Calculated properties

compound  space group  case  method  remark  result
aqueous [WO(C3H2O4)(OH)(H2O)2]  -  octahedral, doublet, ligand bound by 2 carboxyl O; ligand, in any protonation state: malonate  B3LYP-D4/C-PCM with 12 explicit outer waters  -  dav(W–O_carboxyl) 2.056 Å; W–oxo bond length (avg.) 1.726 Å; mean W–O(hydroxo) distance 1.944 Å; average tungsten–water bond length 2.170 Å; number of solute–H···OH₂ hydrogen bonds to the outer waters 5; H-bond count with outer waters (solute as acceptor) 5
reaction Cu(dmap)2* → Cu(CH3N(CH3)CH2C(CH3)O)(dmap)* + H* on Al/Cu-terminated θ-CuAl2(101)  -  dmap: 1-dimethylamino-2-propoxide  r2SCAN+rVV10//rev-vdW-DF2  this method puts whole depositions too far uphill; a bond is so stretched that an adsorbate may be little more than its pieces  reaction energy relative to isolated adsorbed species, without coadsorbate interactions 0.66 eV
solid La(thd)3(C7H10N2) (C7H10N2 has SMILES CN(C)c1ccncc1)  -  molecular crystal, space group P21, 2 formula units per primitive cell, hypothetical, built from the Sm analogue's crystal structure with Sm swapped out  rev-vdW-DF2  this method missed its lab check on differences between like compounds; this functional's sublimation energies depend on the pseudopotentials  electronic sublimation energy (no vibrational corrections) 224.6 kJ mol⁻¹; latent heat of sublimation at 298 K, estimated by subtracting 2RT from the static energy 219.7 kJ mol⁻¹; ΔE (crystal → unrelaxed gas-phase molecules) 245.9 kJ mol⁻¹; molecular relaxation energy (gas-phase minimum minus isolated molecule at its crystal geometry) -21.3 kJ mol⁻¹
gas-phase ligand-exchange TS for MoO2Cl2 + BBr3 → MoO2BrCl + BBr2Cl  -  step 1 of 2 along the singlet reaction coordinate  ωB97X-D3(BJ)  -  boron–chlorine distance for the bond that the reaction forms 2.32 Å; B-Cl Mayer bond order (bond formed by the reaction) 0.41
β-Ga2O3  C2/m  Fe on Ga's site next to Li on Ga's site, charge -2, spin 5/2, on the Ga site with 6 O at a mean 2.00 Å and the Ga site with 6 O at a mean 2.00 Å, about C1 symmetry, nucleus: O with 1 Ga at 1.79 Å, 1 Fe at 1.86 Å and 1 Li at 2.06 Å, 1.86 Å from the atom with the most spin  hybrid DFT (HSE06)  -  p-projected spin magnetization within the atom's PAW sphere 0.180 electrons
bare ruthenium (0001) substrate  -  band of the C-C stretch of CH3 bonded to C (2 modes per cell) at the reacting site after the step ZnEt* → Zn* + Et* (earlier: ZnEt2 dissociates at its bond to Et), supercell cross-section 1.0 nm²  r2SCAN+rVV10  the product may have lower forms  mean length of the bonds involved in the stretch 1.536 Å; bond-parallel Cartesian force constant k∥ between the two bonded atoms 15.6 eV/Å²
interstitial Cl in amorphous In-Ga-Zn oxide (In:Ga:Zn = 5:1:3)  -  at a site where it rests at charge -1 as a chloride ion, with Cl bonded to In at 2.75 Å, In at 2.77 Å, In at 2.81 Å, Fermi level at the conduction band minimum, against ½Cl2  hybrid DFT (HSE06)  a learned potential made the glass; not checked against measurements; one site in one model; includes a lasting rearrangement of the glass  formation energy of the defect in the -1 charge state -1.37 eV
Hf(NH)Br* → HfBr* + NH* on Hf/N-terminated HfN(100)  -  -  r2SCAN+rVV10//rev-vdW-DF2  the same calculation in rev-vdW-DF2 missed its lab check  forward activation barrier from the adsorbed reactant 2.82 eV